| crystal | symmetry | case | theory | average bond length from Au to its 2 closest atoms [Å] |
|---|---|---|---|---|
| Li₂AgAuPd₂O₄ | Pmm2, No. 25 | superlattice period 2 + 2 | PBE | 2.255 |